formula & symmetry & case & method & remark & result \\
\hline
wurtzite gallium mononitride & P6$_{3}$mc & fluorine in an interstitial position, spin magnetic moments of 1 and 0 μB in charge states 0 and -1, respectively & HSE06 & one charge is never the lowest (negative U); from an extrapolated curve; such values missed their lab check & relaxation energy in charge state 0, from the equilibrium geometry of charge state -1 1.36 eV; Huang–Rhys factor in charge state 0, starting from the geometry of charge state -1 63 \\
diamond cubic Si & Fd-3m & Sb on Si's site next to interstitial Cl, net spin 1 μB at charge +1 and 0 μB at charge 0, in a metastable form at charge 0 & r2SCAN & one charge is never the lowest (negative U); the pair isn't bound at some charges; such values missed their lab check & relaxation energy in charge state +1, from the equilibrium geometry of charge state 0 0.27 eV \\
α-quartz silicon(IV) oxide & - & nitrogen in an interstitial position, spin magnetic moments of 0 and 1 μB in charge states +1 and 0, respectively & HSE06 & such values missed their lab check & relaxation energy in charge state +1, from the equilibrium geometry of charge state 0 1.54 eV; Huang–Rhys factor in charge state +1, starting from the geometry of charge state 0 25; effective phonon energy ħΩ in charge state +1, along the +1/0 configuration coordinate 55 meV; relaxation energy in charge state 0, from the equilibrium geometry of charge state +1 1.62 eV; Huang–Rhys factor in charge state 0, starting from the geometry of charge state +1 25; effective phonon energy ħΩ in charge state 0, along the +1/0 configuration coordinate 58 meV \\
monoclinic zirconium(IV) oxide & - & vacancy on the zirconium sublattice, total magnetic moment 1 μB for q = -1 and 0 μB for q = -2, metastable configuration at q = -1 & r2SCAN & one charge is never the lowest (negative U); from an extrapolated curve; such values missed their lab check & relaxation energy in charge state -1, from the equilibrium geometry of charge state -2 1.18 eV; Huang–Rhys factor in charge state -1, starting from the geometry of charge state -2 40 \\
indium gallium zinc oxide & P2/m & lithium at the zinc position, ordered-cation model, N↑ − N↓ equivalent to 1 μB at q = 0 and 0 μB at q = -1 & HISS & from an extrapolated curve; such values missed their lab check & relaxation energy in charge state 0, from the equilibrium geometry of charge state -1 1.58 eV; Huang–Rhys factor in charge state 0, starting from the geometry of charge state -1 53 \\
monoclinic hafnium(IV) oxide & P2$_{1}$/c & tungsten at the hafnium position, total magnetic moment 2 μB for q = -2 and 1 μB for q = -3, metastable configuration at q = -3 & DD-r²SCAN & one charge is never the lowest (negative U); the same atoms are lower as another defect; such values missed their lab check & relaxation energy in charge state -2, from the equilibrium geometry of charge state -3 1.11 eV; Huang–Rhys factor in charge state -2, starting from the geometry of charge state -3 41; effective phonon energy ħΩ in charge state -2, along the -2/-3 configuration coordinate 22 meV; effective phonon energy ħΩ in charge state -3, along the -2/-3 configuration coordinate 22 meV \\
zinc-blende SiGe & F-43m & Pt on Si's site, an ordered alloy, net spin 2 μB at charge 0 and 1 μB at charge -1 & r2SCAN & the same atoms are lower as another defect; the spin is unsure; a lower electronic state was found; such values missed their lab check & relaxation energy in charge state 0, from the equilibrium geometry of charge state -1 0.14 eV; Huang–Rhys factor in charge state 0, starting from the geometry of charge state -1 13; effective phonon energy ħΩ in charge state 0, along the 0/-1 configuration coordinate 11 meV; relaxation energy in charge state -1, from the equilibrium geometry of charge state 0 0.07 eV; Huang–Rhys factor in charge state -1, starting from the geometry of charge state 0 6.5; effective phonon energy ħΩ in charge state -1, along the 0/-1 configuration coordinate 11 meV \\
wurtzite zinc monoxide & - & vacancy on the oxygen sublattice neighboring hydrogen in an interstitial position, total magnetic moment 0 μB for q = +3 and 1 μB for q = +2, metastable configuration at q = +3 & HSE06 & one charge is never the lowest (negative U); the pair isn't bound at some charges; from an extrapolated curve; such values missed their lab check & relaxation energy in charge state +2, from the equilibrium geometry of charge state +3 1.15 eV \\
beta-gallium sesquioxide & C2/m & silver at the gallium position, at the Ga site with 6 O neighbors (average distance 2.00 Å), spin moment 0 μB in the +2 charge state and 1 μB in the +1 charge state & HSE06 & such values missed their lab check & relaxation energy in charge state +2, from the equilibrium geometry of charge state +1 0.89 eV; Huang–Rhys factor in charge state +2, starting from the geometry of charge state +1 18; effective phonon energy ħΩ in charge state +2, along the +2/+1 configuration coordinate 42 meV; relaxation energy in charge state +1, from the equilibrium geometry of charge state +2 0.98 eV; Huang–Rhys factor in charge state +1, starting from the geometry of charge state +2 22; effective phonon energy ħΩ in charge state +1, along the +2/+1 configuration coordinate 37 meV \\
β-trisilicon tetranitride & - & cadmium at the silicon position, spin magnetic moments of 2 and 1 μB in charge states 0 and -1, respectively & r2SCAN & the spin is unsure; from an extrapolated curve; such values missed their lab check & relaxation energy in charge state 0, from the equilibrium geometry of charge state -1 0.30 eV; Huang–Rhys factor in charge state 0, starting from the geometry of charge state -1 3.7 \\
4H-carborundum & - & platinum in an interstitial position, spin magnetic moments of 0 and 1 μB in charge states +2 and +1, respectively & DD-r²SCAN & such values missed their lab check & relaxation energy in charge state +2, from the equilibrium geometry of charge state +1 0.66 eV; Huang–Rhys factor in charge state +2, starting from the geometry of charge state +1 23; effective phonon energy ħΩ in charge state +2, along the +2/+1 configuration coordinate 26 meV; relaxation energy in charge state +1, from the equilibrium geometry of charge state +2 0.48 eV; Huang–Rhys factor in charge state +1, starting from the geometry of charge state +2 18; effective phonon energy ħΩ in charge state +1, along the +2/+1 configuration coordinate 22 meV \\
α-aluminum(III) oxide & - & osmium at the aluminum position, spin magnetic moments of 2 and 1 μB in charge states +1 and 0, respectively & DD-r²SCAN & such values missed their lab check & relaxation energy in charge state +1, from the equilibrium geometry of charge state 0 1.09 eV; Huang–Rhys factor in charge state +1, starting from the geometry of charge state 0 13; effective phonon energy ħΩ in charge state +1, along the +1/0 configuration coordinate 79 meV; relaxation energy in charge state 0, from the equilibrium geometry of charge state +1 1.11 eV; Huang–Rhys factor in charge state 0, starting from the geometry of charge state +1 13; effective phonon energy ħΩ in charge state 0, along the +1/0 configuration coordinate 78 meV \\